Calculated properties

## AgBiF4 (P4/mmm), (100) surface, ending in half a plane of BiF2 over AgF2, from the bulk band edges
r2SCAN results
electron affinity: 2.99 eV